[ωB97M-V//ωB97X-D3(BJ)] gas-phase dissociation VO(OiPr)2 → VO(OiPr) + OiPr (remark: not checked against measurements): bond dissociation energy at 0 K = 4.23 eV
[r2SCAN+rVV10 on r2SCAN geometries] Sb interstitial in carbon-doped oxide (SiCOH) with CH3:Si = 2:3, q = -1, midgap Fermi level, mean over the most stable site in each supercell (remark: not checked against measurements; the glass is a bond-switching model): solution energy (against bulk Sb) = 3.62 eV, solution energy (against a free Sb atom) = 0.83 eV